Simulation summary

With r2SCAN, we obtain for AgCuB2Se4 in I-4 a theoretical smallest direct gap of 1.995 eV.

Calculations on Ni7Ta in Fm-3m (-3% uniaxial strain parallel to [110]) with r2SCAN yield a density of states within about 0.2 eV of the Fermi level of 0.839 states/eV per atom.